Computed values

We ran PBEsol on a neutral missing Al atom (next to 4 As) in Al3As2Sb (P3m1, No. 156) (24-atom simulation cell, with respect to the elemental phases) (remark: doubtful) and found that its defect formation enthalpy ΔHf is 3.36 eV.

When a neutral missing Se atom in Li2CSe3 (P6_3/mcm, No. 193) (36-atom simulation cell, with respect to the elemental phases) is calculated with PBE (remark: doubtful: a reported test of magnetic order or of stability may not show what is said of it), the defect formation enthalpy ΔHf is -0.23 eV.

We ran PBEsol on a neutral Pb-on-Mg antisite in MgPbO2 (P4/nmm) (32-atom cell, from the pure elements) and found that its defect formation enthalpy ΔHf is 4.11 eV.

We ran r2SCAN on a neutral Ta vacancy in TiTaAl4 (Amm2) (36-atom cell, from the pure elements) and found that its defect formation enthalpy ΔHf is 1.21 eV.

When a neutral missing Ge atom (site 4 of 5) in Ge7Si (Pmm2, No. 25) (+3% biaxial strain in the (100) plane (cubic {110}), 32-atom supercell, Si-rich conditions) is calculated with SCAN (remark: doubtful: it includes the strain energy of another functional's geometry), the defect formation enthalpy ΔHf is 3.73 eV.

We ran LAK on neutral antisite Nb on the Li sublattice in Nb2LiNaO6 (R3, No. 146) (40-atom simulation cell, with respect to the elemental phases) (remark: doubtful: it includes the strain energy of another functional's geometry) and found that its defect formation enthalpy ΔHf is 2.91 eV.

We ran PBEsol on neutral antisite Si on the Ge sublattice in GeSi2N4 (Imma, No. 74) (28-atom simulation cell, with respect to the elemental phases) and found that its defect formation enthalpy ΔHf is -2.73 eV.

We ran PET-MAD-S 1.6 (machine-learned potential) on neutral antisite Ge on the Si sublattice in WGeSi (I4mm, No. 107) (biaxially strained by -1% in the (001) plane, supercell of 27 atoms, pure-element chemical potentials) and found that its defect formation enthalpy ΔHf is 0.65 eV.

We ran PBE on neutral antisite W on the S sublattice in a sheet of WS2 (tungsten disulfide) (in the sulfur-rich limit, using a cell of 36 atoms) and found that its defect formation enthalpy ΔHf is 9.18 eV.

When a neutral missing Ti atom in TiWC2 (P-6m2, No. 187) (32-atom simulation cell, with respect to the elemental phases) is calculated with PBEsol (remark: doubtful), the defect formation enthalpy ΔHf is 5.40 eV.

We ran LDA on a neutral missing Te atom (site 4 of 4) in a sheet of SnGeBi4Se4Te4 (28-atom simulation cell, with respect to the elemental phases) (remark: doubtful: it includes the strain energy of another functional's geometry) and found that its defect formation enthalpy ΔHf is 1.95 eV.

We ran PBE on a neutral P vacancy in InGaPAs (R3m) (28-atom cell, from the pure elements) and found that its defect formation enthalpy ΔHf is 2.39 eV.

When a neutral missing In atom (site 2 of 2) in AlIn2ScO6 (R3, No. 146) (40-atom simulation cell, with respect to the elemental phases) is calculated with revPBE (remark: doubtful: it includes the strain energy of another functional's geometry), the defect formation enthalpy ΔHf is 7.34 eV.

We ran LAK on neutral antisite Sb on the Al sublattice (next to 2 P and 2 Sb) in Al4P3Sb (Amm2, No. 38) (32-atom simulation cell, with respect to the elemental phases) (remark: doubtful: it includes the strain energy of another functional's geometry) and found that its defect formation enthalpy ΔHf is 3.40 eV.

We ran SevenNet-l3i5 (machine-learned potential) on neutral antisite C on the N sublattice in CaCN2 (calcium cyanamide) (R-3m, No. 166) (32-atom simulation cell, with respect to the elemental phases) and found that its defect formation enthalpy ΔHf is 3.37 eV.

When a neutral Ta-on-P antisite (site 3 of 7) in TaWMo5P7 (P3m1) (42-atom cell, from the pure elements) is calculated with PBE, the defect formation enthalpy ΔHf is 4.16 eV.

We ran MACE-MPA-0 (machine-learned potential) on a neutral native Ge interstitial in germanium-I (32-atom simulation cell, with respect to the elemental phases) and found that its defect formation enthalpy ΔHf is 2.74 eV.

When a neutral missing Ta atom in CuCo3WTa (R3m, No. 160) (24-atom simulation cell, with respect to the elemental phases) is calculated with PET-OMat-S (machine-learned potential), the defect formation enthalpy ΔHf is 3.06 eV.

We ran PBEsol on neutral antisite Sb on the P sublattice in InAl3PAs2Sb (Amm2, No. 38) (32-atom simulation cell, with respect to the elemental phases) and found that its defect formation enthalpy ΔHf is 1.12 eV.

When neutral H in an interstitial position in alpha-chromium (32-atom simulation cell, with respect to the elemental phases) is calculated with r2SCAN, the defect formation enthalpy ΔHf is 0.65 eV.

When neutral antisite Pt on the Cu sublattice in Al4CuPt (P4/mmm, No. 123) (24-atom simulation cell, with respect to the elemental phases) is calculated with MACE-MPA-0 (machine-learned potential), the defect formation enthalpy ΔHf is -2.05 eV.

When a neutral Zr interstitial in Zr4WC5 (R-3m) (30-atom cell, from the pure elements) is calculated with r2SCAN (remark: doubtful: it includes the strain energy of another functional's geometry), the defect formation enthalpy ΔHf is 6.59 eV.

When a neutral missing S atom (site 2 of 4) in ZrHf3S8 (P-3m1, No. 164) (36-atom simulation cell, with respect to the elemental phases) is calculated with rVV10, the defect formation enthalpy ΔHf is 3.61 eV.

We ran PET-OMat-S (machine-learned potential) on a neutral missing C atom in WHfCN (P3m1, No. 156) (36-atom simulation cell, with respect to the elemental phases) and found that its defect formation enthalpy ΔHf is 2.69 eV.

We ran SevenNet-l3i5 (machine-learned potential) on a neutral Hf vacancy in Hf3GeO8 (P-43m) (24-atom cell, from the pure elements) and found that its defect formation enthalpy ΔHf is 16.86 eV.

We ran r2SCAN on a neutral missing P atom (site 2 of 5) in Nb4Ta2AsP5 (Cm, No. 8) (36-atom simulation cell, with respect to the elemental phases) (remark: doubtful) and found that its defect formation enthalpy ΔHf is 4.30 eV.

When a neutral missing Se atom in wurtzite zinc selenide (in the selenium-rich limit, using a cell of 36 atoms) is calculated with PET-OMat-S (machine-learned potential), the defect formation enthalpy ΔHf is 3.49 eV.

When a neutral missing H atom (site 3 of 3) in LiCH3S3 (Pna2_1, No. 33) (64-atom simulation cell, with respect to the elemental phases) is calculated with PBE+D4 (remark: doubtful: it includes the strain energy of another functional's geometry), the defect formation enthalpy ΔHf is 1.66 eV.

When a neutral missing N atom (next to 6 Ti) in Ti3ZrN4 (Pm-3m, No. 221) (32-atom simulation cell, with respect to the elemental phases) is calculated with PET-MAD-S 1.6 (machine-learned potential), the defect formation enthalpy ΔHf is 2.62 eV.

When a neutral missing O atom (site 1 of 8) in ZrHf3O8 (P1, No. 1) (36-atom simulation cell, with respect to the elemental phases) is calculated with PBEsol, the defect formation enthalpy ΔHf is 6.57 eV.

When a neutral Si vacancy (site 4 of 6) in ZrTi3Si8 (Cm) (24-atom cell, from the pure elements) is calculated with SevenNet-l3i5 (machine-learned potential), the defect formation enthalpy ΔHf is 1.50 eV.

When a neutral missing Si atom in Ru2LaSi2 (I4/mmm, No. 139) (25-atom simulation cell, with respect to the elemental phases) is calculated with r2SCAN (remark: doubtful: it includes the strain energy of another functional's geometry), the defect formation enthalpy ΔHf is 4.65 eV.